{"compound": "ZnB₂S₄", "space_group": "I4̄", "method": "r2SCAN", "formation energy per atom [eV per atom]": -0.60}
{"compound": "RbNaCrO4", "space_group": "I-4", "method": "r2SCAN", "formation energy per atom [eV per atom]": -2.06}